crystal; space group; functional; magnetic moment per atom [μ_B/atom]
VTiMoS6; P3m1; HSE06+D3(BJ); 0.1
Fe1 Ni4 Pd4 Pt1 Ti2; P1, #1; PBEsol; 0.4